La3AuSiS7 in P63, hexagonal was studied in r²SCAN shifted to the HSE06 gap, where its n_o(589 nm) equals 2.76 and its real part of the refractive index for E ∥ c at 589 nm equals 2.70.
Within r²SCAN shifted to the HSE06 gap, AgCuCdSiSe4 in I-4, tetragonal is found to have a n_o(589 nm) of 2.88 and a real part of the refractive index for E ∥ c at 589 nm of 2.99.
AgZnScCl6 in P-31c, trigonal was studied in r²SCAN shifted to the HSE06 gap, where its n_o(589 nm) equals 1.94 and its real part of the refractive index for E ∥ c at 589 nm equals 1.92.
Within r²SCAN+U shifted to the HSE06 gap, K2Mn3O7 in P-1 is found to have a refractive index n at 28° from [100] (λ = 589 nm) of 2.01, a principal refractive index at 589 nm (axis inclined 5° to c) of 2.29 and a n (λ = 589 nm, E at 64° to b) of 2.30.
Within r²SCAN shifted to the HSE06 gap, NaCdP in Pnma, orthorhombic is found to have a refractive index at 589 nm for light polarized along a of 3.33, a n_b(589 nm) of 3.44 and a real part of the refractive index for E ∥ c at 589 nm of 4.02.
InAsF6 in R-3 was studied in r²SCAN shifted to the HSE06 gap, where its n_o(589 nm) equals 1.65 and its real part of the refractive index for E ∥ c at 589 nm equals 1.66.
Within r²SCAN shifted to the HSE06 gap, Na2SnTeO6 in P-31c, trigonal is found to have a n_o(589 nm) of 1.80 and a real part of the refractive index for E ∥ c at 589 nm of 1.74.
LiTaTeO6 in R3, rhombohedral was studied in r²SCAN shifted to the HSE06 gap, where its n_o(589 nm) equals 2.05 and its real part of the refractive index for E ∥ c at 589 nm equals 2.07.
Within r²SCAN shifted to the HSE06 gap, Be(OH)2 in P41212 is found to have a n_o(589 nm) of 1.57 and a real part of the refractive index for E ∥ c at 589 nm of 1.56. Experimentally, Be(OH)2 (behoite (β), P212121) has a refractive index of 1.544 (mean or single listed index).
Within r²SCAN+U shifted to the HSE06 gap, Fr2CrF5 in P4/mmm is found to have a n_o(589 nm) of 1.51 and a real part of the refractive index for E ∥ c at 589 nm of 1.50.
CsKCuAs in P21/m, monoclinic was studied in r²SCAN+rVV10 shifted to the HSE06 gap, where its refractive index n at 17° from [100] (λ = 589 nm) equals 2.63, its principal refractive index at 589 nm (axis inclined 39° to c) equals 2.88 and its n_b(589 nm) equals 3.87.
Within r²SCAN+U shifted to the HSE06 gap, Mg(VO)4(PO4)4 in P1 is found to have a refractive index n at 12° from [100] (λ = 589 nm) of 2.01, a principal refractive index at 589 nm (axis inclined 39° to c) of 2.06 and a n (λ = 589 nm, E at 20° to b) of 2.15.
Within r²SCAN shifted to the HSE06 gap, Y2AgCuO4 in P-6m2 is found to have a n_o(589 nm) of 2.16 and a real part of the refractive index for E ∥ c at 589 nm of 2.04.
Cs2K4Fe2O5 in C2/m, monoclinic was studied in r²SCAN+U shifted to the HSE06 gap, where its n_b(589 nm) equals 1.85, its refractive index n at 44° from [100] (λ = 589 nm) equals 1.88 and its principal refractive index at 589 nm (axis inclined 44° to c) equals 1.92.
Within r²SCAN+rVV10 shifted to the HSE06 gap, Ba4SeS3 in P2/m is found to have a n_b(589 nm) of 2.23, a refractive index at 589 nm for light polarized along a of 2.23 and a real part of the refractive index for E ∥ c at 589 nm of 2.36.
Within r²SCAN+rVV10 shifted to the HSE06 gap, C12H17BO4S in P-1 is found to have a refractive index n at 57° from [100] (λ = 589 nm) of 1.55, a n (λ = 589 nm, E at 21° to b) of 1.76 and a refractive index n at 33° from [100] (λ = 589 nm) of 1.81.
LiAgCl4 in C2/c, monoclinic was studied in r²SCAN+rVV10 shifted to the HSE06 gap, where its n_b(589 nm) equals 2.95, its refractive index n at 14° from [100] (λ = 589 nm) equals 3.29 and its principal refractive index at 589 nm (axis inclined 41° to c) equals 3.84.
Ag2TeI4 in I4/m was studied in r²SCAN+rVV10 shifted to the HSE06 gap, where its n_o(589 nm) equals 3.25 and its real part of the refractive index for E ∥ c at 589 nm equals 2.29.
Within r²SCAN shifted to the HSE06 gap, Li4CrVTe2O12 in P1, triclinic is found to have a n (λ = 589 nm, E at 21° to b) of 2.40, a refractive index n at 18° from [100] (λ = 589 nm) of 2.43 and a principal refractive index at 589 nm (axis inclined 28° to c) of 2.64.
Within r²SCAN shifted to the HSE06 gap, Rb3AuSi4 in Pmmn, orthorhombic is found to have a refractive index at 589 nm for light polarized along a of 3.03, a n_b(589 nm) of 2.91 and a real part of the refractive index for E ∥ c at 589 nm of 3.94.
Within r²SCAN+rVV10 shifted to the HSE06 gap, CaCdSbI in R-3m, rhombohedral is found to have a n_o(589 nm) of 3.36 and a real part of the refractive index for E ∥ c at 589 nm of 3.06.
CsTlAl2Cl8 in R-3, rhombohedral was studied in r²SCAN shifted to the HSE06 gap + SOC, where its n_o(589 nm) equals 1.72 and its real part of the refractive index for E ∥ c at 589 nm equals 1.71.
C28H18N6O10Zn2 in P-1, triclinic was studied in r²SCAN+rVV10 shifted to the HSE06 gap, where its refractive index n at 11° from [100] (λ = 589 nm) equals 1.72, its principal refractive index at 589 nm (axis inclined 12° to c) equals 1.82 and its index of refraction at 589 nm for light polarized almost perpendicular to the ac-plane equals 2.00.
olivine-type MgMnGeO4 was studied in r²SCAN+U shifted to the HSE06 gap, where its refractive index at 589 nm for light polarized along a equals 1.79, its n_b(589 nm) equals 1.80 and its real part of the refractive index for E ∥ c at 589 nm equals 1.84.